Computed values

rev-vdW-DF2 predicts that Au4I3Cl [Cmm2] has a crystallographic density Dx of 8.21 g cm⁻³ and a ΔE vs. competing phases of 18 meV/atom.